Calculated properties

crystal  space group  experiment  theory  theoretical energy band gap [eV]
2H-SiC  P6_3mc, #186  band gap 3.2 eV (2H)  HSE06@PBE  3.2